Calculated properties

A two-dimensional (2D) nanosheet of GeSSe was studied in HSE06 (remark: doubtful), where its electron affinity equals 5.64 eV.
CaPbTi2O6 (P4mm) (+0.75% [110] uniaxial strain) was studied in PBE, where its mean transverse strain equals -0.422 %.